First-principles data

Task: estimate the the study of a defect (r2SCAN, along one configuration coordinate) result for P at the S position in Mg$_{2}$BeS$_{3}$ (Cmc2$_{1}$).
Answer: width of the acceptor-related luminescence band at room temperature 0.45 eV and HR factor of the defect 10.9